DFT results

Task: estimate the r2SCAN ΔSCF on r2SCAN+rVV10 geometries result for a surface O atom (bonded to 2 H and Hf; donating an H bond to O; 0.1 Å above the adsorbate-free surface's top heavy atom) beside reacted SF4 (split into F3S (on O) and F (on Hf)) on OH-terminated m-HfO₂(1̄11) (terminal OH: 2.3 nm⁻², bridging OH: 2.3 nm⁻²) (coverage = 0.76/nm2) (remark: its lab check passed, but had no case like this; other products may be lower).
Answer: E_B(O 1s) (adsorbate-free surface E_vac = 0, calibrated to one experimental line) 538.94 eV, O 1s chemical shift referenced to the substrate's own O 1s line 3.74 eV, initial-state contribution to the O 1s core-level shift relative to the substrate peak 1.83 eV and relaxation contribution to the O 1s chemical shift with respect to the substrate peak 1.91 eV

Q: What does HSE06 ΔSCF on r2SCAN+rVV10 geometries give for an O atom (in C3H9O4Si; bonded to C and Si; accepting an H bond from O) of the adsorbed product of the step O-SiHMe(OEt)* + O3 → O-SiMe(OEt)(OOOH)* (earlier: SiHMe(OEt)2 binds at O-H and loses OEt as EtOH) on α-cristobalite SiO2(101) with 4.9 single silanols per nm² (coverage 0.61 per nm²) (remark: its lab check passed, but had no case like this; the product may have lower forms)?
A: The E_B(O 1s) (adsorbate-free surface E_vac = 0, calibrated to one experimental line) is 538.24 eV and the O 1s chemical shift referenced to the substrate's own O 1s line is 0.29 eV.